Calculated properties

According to PBEsol, KFePb2O6 [No. 146] (remark: not the ground state) has an elastic constant C13 of 54.89 GPa, an elastic constant C33 of 68.61 GPa, an elastic constant C44 of 32.09 GPa, a largest spin moment on one atom of 2.018 μB, a Poisson's ratio (Hill average) of 0.335 and a longitudinal speed of sound in a polycrystal of 4.083 km/s.

At the r²SCAN level, RbKTl2Au4Te4 [C2/m] shows a lowest optical phonon at the zone centre (negative if imaginary) of 25.38 cm⁻¹.

At the r²SCAN level, Na2ScInCl6 [No. 146] shows a formation energy of -2.00 eV per atom.

At the HISS level, LaGdCo6B4 [No. 191] shows a density of states within about 0.4 eV of the Fermi level of 0.158 states/eV per atom, a spin polarisation near the Fermi level of 7.35 % and a largest spin moment on one atom of 7.146 μB.

According to r²SCAN, Sc2GeTe [No. 194] (uniaxially strained by +3.6% along [11-20]) has a volume of 23.8 Å³ per atom.

According to r2SCAN+D4, InGaAlP2As [No. 8] (remark: doubtful: it includes the strain energy of another functional's geometry) has a formation energy of -0.50 eV per atom.

At the PBEsol level, TiMoNiAl [No. 216] shows a lowest optical phonon at the zone centre (negative if imaginary) of 182.7 cm⁻¹.

According to PBEsol, AgAl4 [R-3m] has a density of states within about 0.2 eV of the Fermi level of 0.316 states/eV per atom.